Computed values

C (carbon) (Fd-3m), sheared along [100] on (001), cell otherwise free to relax
functional: r²SCAN
remark: not checked against measurements; approximate; only a few wavevectors were tested
critical true stress σc (elastic instability occurs first): 128.5 GPa
engineering shear strain at the onset of instability: 28.2 %

elementary step CH3NH* + * → CH3N* + H* on Al3Ta(110) with Al termination
functional: RPBE//rev-vdW-DF2
remark: not checked against measurements
reaction energy relative to isolated adsorbed species, without coadsorbate interactions: 0.59 eV

first transition state in the aqueous cleavage of the Si-H bond of SiH(SiH3)2-H (a cluster model of silicon) by F⁻ with NH4⁺, 3 further explicit waters, etchant at 1 mol/L, its parts already together, associative path; at this point: Si-F forms
functional: ωB97M-V/SMD//B3LYP-D4
Wiberg bond index of the Si–H bond to the leaving group: 0.85
IAO partial charge of the central Si: 0.30 e
IAO charge q(H) of the leaving atom: -0.23 e
Si-F WBO (bond being formed): 0.14

single N atom interacting with a perfect free-standing graphene monolayer
functional: rev-vdW-DF2 on r²SCAN+rVV10 geometries
remark: barely checked against measurements
Eb (most stable site, vs. free atom, positive when bound): 0.79 eV
energy relative to ½ N2 (at its deepest site): 4.33 eV

bare Ru(0001), tricarbonyl(1,3-cyclohexadiene)ruthenium adsorbed on a full inhibitor layer of butylphosphonic acid (bound by BuPO3H2 → PC4H10O3* + ½ H2; 5.7 per nm²), 1.57 nm² cell
functional: r²SCAN+rVV10
remark: not checked against measurements; the reference layer relaxed to a lower form
molecular adsorption energy, E(surface + molecule) − E(surface) − E(molecule): -0.48 eV

gas-phase ion-pair formation e⁻ + GaH2(SMe) → GaH2⁺ + SMe⁻ + e⁻
functional: B2GP-PLYP-D3(BJ)//ωB97X-D3(BJ)
remark: not checked against measurements
thermochemical threshold at 0 K: 8.79 eV

atomic H adsorbed on α-quartz SiO2(10-10) with 7.6 vicinal silanols per nm², areal density of adsorbates: 0.76 nm⁻²
functional: r²SCAN+rVV10
smallest interatomic distance between non-bonded adsorbate H and surface Si atoms: 3.14 Å

2×1-reconstructed Si(100) slab with both atoms of every dimer singly F-terminated, C atom (in C5H5N; bonded to H, N and C, and to Si of the surface) of reacted pyridine (inserted into a surface Si-Si bond), adsorbed at an areal density of 0.85/nm²
functional: r²SCAN ΔSCF on r²SCAN+rVV10 geometries
remark: other products may be lower
EB(C 1s) (adsorbate-free surface E_vac = 0, calibrated to one experimental line): 291.25 eV

amorphous InGaZnO4 (cooled at 3 K/ps), Ga atom (neighbours O at 1.79, 1.80 and 1.85 Å; H at 1.68 Å; nearest metal Zn at 2.96 Å; 1.64 Å from the defect) at an O vacancy holding one H (charge +1; as H on metal; the missing O was bonded to 2 In, 1 Ga and 1 Zn; nearest metals Ga at 1.6 Å, Zn at 2.0 Å, In at 2.2 Å, In at 2.6 Å and Zn at 3.3 Å)
functional: HSE06 ΔSCF on r²SCAN geometries
remark: not checked against measurements; a learned potential made the glass; without the cell's charged background, about 0.2 eV higher per unit of positive charge
Ga 2p BE shift vs. mean Ga BE of the defect-free film: 0.41 eV

reaction Sc(Me-amd)* → Sc* + Me-amd* on Al/Sc-terminated Al3Sc(111), Me-amd: N,N'-dimethylacetamidinate
functional: harmonic transition-state theory on RPBE//rev-vdW-DF2
lg(k_fwd/s⁻¹) at 200 °C: -10.5
lg(k_fwd/s⁻¹) at 300 °C: -6.6
lg(k_fwd/s⁻¹) at 400 °C: -3.9
base-10 logarithm of the per-site reverse rate constant in s⁻¹ at 300 °C and unit coverages: 10.5

chlorine interstitial (Cl_i) in amorphous Ga2O3, position occupied in the -1 charge state by chloride, with Ga–Cl bond distances of 2.38 and 2.54 Å, εF at the CBM, Cl chemical potential taken from ½Cl2
functional: DD-PBE0
remark: a learned potential made the glass; not checked against measurements; one site in one model
energy of formation for charge state -1: -1.92 eV

t-Hf0.5Zr0.5O2:Ba (P42/nmc) with 3.12% Ba on the cation sublattice and 1.56% charge-compensating V_O on the O sublattice, εxx = εyy = +2% referred to the polar phase's (001) plane, this phase's own lowest-energy orientation, one SQS realization, Zr16Hf15BaO63
functional: r²SCAN+rVV10
remark: not checked against measurements; the tetragonal cell is distorted, and is tetragonal only on average
shortest pseudocubic lattice parameter: 5.082 Å
intermediate pseudocubic lattice parameter: 5.143 Å
longest pseudocubic lattice parameter: 5.377 Å

w-ZnO with Na at 4.17% of the metal sites and charge-balancing vacancies at 2.08% of the O sites, cell and ions relaxed to zero stress, single Zn46Na2O47 SQS cell
functional: GGA-PBEsol
remark: the same calculation in HSE06 missed its lab check
computed electronic band gap (counting any defect levels): 0.70 eV

initially bare wurtzite ZnO(10-10), after adsorbing 4.5 HBr per nm², removal of one surface atom as H2O(g), 1.34 nm² cell
functional: rev-vdW-DF2//r²SCAN+rVV10
remark: not checked against measurements; an upper bound
energy of removal at the most favourable site found, using surface ligands where any are needed: 1.95 eV

Al atom inserted into amorphous Zr2Al2O7, εF = Eg/2, referenced to the VBM
functional: PBEsol on r²SCAN geometries
remark: not checked against measurements; a learned potential made the glass
equilibrium charge state: 3 e

gas-phase reaction SnH2Cl2 → SnHCl2 + H
functional: ωB97M(2)//PBE0-D3(BJ)
bond dissociation enthalpy at 298 K: 304.3 kJ/mol

alpha-AlF3 (01-12) slab with one surplus AlF3 formula unit on the surface, reaction Al* + 3 F* + SiH4(g) → AlHF2(g) + SiH3F(g) at the added Al atom (originally bonded to 5 F), A = 1.92 nm² per surface cell
functional: HSE06-D3(BJ)//r²SCAN+rVV10
remark: r2SCAN+rVV10 missed its lab check on which materials etch
overall reaction energy per removed atom: 3.64 eV

amorphous Ga-Zn-O with Ga:Zn = 5:1, O atom (bonded to 3 Ga; 3.16 Å from the defect) at an O vacancy (charge +2; the missing O was bonded to 3 Ga and 1 Zn; nearest metals Ga at 2.1 Å, Ga at 2.3 Å, Ga at 2.8 Å, Zn at 2.9 Å and Ga at 3.1 Å)
functional: HSE06 on r²SCAN geometries
remark: such values missed their lab check; a learned potential made the glass; includes a lasting rearrangement of the glass
¹⁷O QCC (C_Q): 5.49 MHz

RuAl (ruthenium aluminide) (Pm-3m), under uniaxial tension along [110], all other stress components relaxed
functional: r²SCAN
E (small strain): 306 GPa

antipolar orthorhombic (Pbca) ZrO2 with Ti on 6.25% of the cation sites, clamped to the polar phase's (111) plane at +1% biaxial strain, in its own lowest orientation, one quasi-random Zr30Ti2O64 cell
functional: r²SCAN+rVV10
V per cation: 33.81 Å^3
mean in-plane stress (tensile positive): 5.1 GPa

gas-phase dissociation Ru(EtCp)(CO) → Ru(EtCp) + CO
functional: B2GP-PLYP-D3(BJ)//ωB97X-D3(BJ)
remark: not checked against measurements
bond strength (BDE, 0 K): 2.54 eV

elementary step cyclo[CH2CH2CH2CH2CH2CH2]* → cyclo[CH2CH2CH2CH2CH2CH]* + H* on the Rh(211) surface
functional: harmonic transition-state theory on optB88-vdW//rev-vdW-DF2
remark: the same calculation in rev-vdW-DF2 missed its lab check on barriers
lg(k_fwd/s⁻¹) at 200 °C: 7.8
lg(k_fwd/s⁻¹) at 300 °C: 8.7
lg(k_fwd/s⁻¹) at 400 °C: 9.2
base-10 logarithm of the per-site reverse rate constant in s⁻¹ at 300 °C and unit coverages: 7.2
log10 of the reactive sticking coefficient at 300 °C: 0.0

anatase TiO2 supercell of 16 formula units with 1 Ti replaced by Al and 1 H added interstitially, lowest-energy configuration found, relaxed to zero stress, space group P1, parent anatase axes with a ≤ b, single domain at 0 K and constant strain
functional: GGA-PBEsol
remark: the same calculation in r2SCAN+rVV10 missed its lab check
differential permittivity along b averaged over fields from −1 to +1 MV/cm: 56.5
induced dipole moment per unit volume along b in a 1 MV/cm field: 4.91 μC/cm²
ESD at 1 MV/cm along b: 2.44 J/cm³

monoclinic hafnium oxide (P2_1/c), vacant O site next to a Nb dopant on a Hf site, 4-fold Hf-coordinated O site, mean distance 2.20 Å, total magnetic moment 1 μB for q = 0 and 2 μB for q = -1
functional: DD-r²SCAN
remark: the host also self-traps holes; such values missed their lab check
FWHM at 0 K of the luminescence from hole capture by a centre of charge -1: 0.51 eV

gaseous CoClBr, name: bromochlorocobalt
functional: binary-encounter-Bethe (BEB) theory on Hartree-Fock orbitals with an ωB97M-V threshold
remark: not checked against measurements; Hartree-Fock's electronic state may differ from DFT's
peak value of the total electron ionisation cross-section Q_ion: 9.75 Å²
E(σ_max) for electron-impact ionization: 70 eV

V_O filled by two H in amorphous In-Ga-Zn-O, In:Ga:Zn = 1:1:4, n-type limit (EF at the CBM), references ½O2 and ½H2
functional: HSE06 (relaxed in HSE06)
remark: a learned potential made the glass; not checked against measurements
standard deviation of the defect formation energy across sites (q = +2): 0.33 eV
standard deviation of the defect formation energy across sites (q = 0): 0.41 eV

HfAl (Cmcm), vacancies created by randomly removing Hf atoms, concentration 12% on the hafnium sublattice, 6.2 per 100 sites overall
functional: LDA on PBEsol geometries
N(EF): 0.67 states/(eV atom)

α-Al2O3 (R-3c), interstitial Cl
functional: r²SCAN
net atomic charge of Cl from Bader analysis, defect charge state +3: 0.89 e

amorphous phase of In-Ga-Zn-O with 2:1:2 cation stoichiometry, O atom (bonded to 1 In and 3 Zn; 3.69 Å from the defect) at interstitial H (charge -1; as a hydroxyl; nearest metals Zn at 2.3 Å, Zn at 2.4 Å, In at 2.5 Å, In at 2.7 Å and In at 3.3 Å)
functional: r²SCAN
remark: not checked against measurements; a learned potential made the glass; metals trap two of the electrons, and in HSE06 such forms are almost never as stable as charge +1; includes a lasting rearrangement of the glass; without the cell's charged background, about 0.2 eV higher per unit of positive charge; with the core hole its sign may differ
O 1s binding energy shift without final-state effects, relative to the O average in the defect-free film: 0.53 eV
initial-state contribution to the O 1s binding energy shift, referenced to the same atom with no defect present: 0.00 eV

MgO (magnesium oxide) (Fm-3m), Mg knock-on, primary knock-on atom with 6 bonds to O, initial kinetic energy 39.1 eV, directed along [-0.03 0.87 1], 41° from head-on with a bonded neighbor, aimed 0.2 Å wide of the Mg atom 3.0 Å ahead, one 184-atom simulation at 0 K
functional: r²SCAN molecular dynamics
PKA displacement magnitude Δr(t = 34.77 fs): 2.07 Å
PKA displacement magnitude Δr(t = 52.1 fs): 1.96 Å
PKA displacement magnitude Δr(t = 77.99 fs): 2.14 Å
PKA displacement magnitude Δr(t = 114.6 fs): 2.79 Å
PKA displacement magnitude Δr(t = 173.94 fs): 2.85 Å
PKA displacement magnitude Δr(t = 256.44 fs): 2.96 Å

gaseous TiCp(OH)⁺, doublet, cation of: (cyclopentadienyl)(hydroxo)titanium
functional: ωB97X-D3(BJ)
Ti partial atomic charge (Hirshfeld): 0.80 e
total Hirshfeld charge of the cyclopentadienyl group: 0.31 e
Hirshfeld (stockholder) charge of coordinated OH: -0.11 e
Hirshfeld spin population on the Ti atom: 0.97
total Hirshfeld spin population of the C5H5 fragment: 0.04
spin population (Hirshfeld) of the hydroxido ligand: -0.01

Ne–Ga pair (neutral atoms, isolated), different orbitals for different spins, lowest state found
functional: scalar-relativistic MP2
remark: unlike r2SCAN's
net unpaired electron count at an internuclear distance of 0.25 Å: 1